Computed values

Compound	Space group	System	Functional	Remark	Electron affinity [eV]
WMoO6	Pm, monoclinic	free-standing 2D crystal, number of layers: 2	DFT (r2SCAN)	doubtful	8.1